Calculated properties

1. Ir3Ta (L12) at Ta richness 0.35: PBE (five facets) mean surface energy 2.85 J/m², share of the leading facets 55.2 %, spread of the work function 213 meV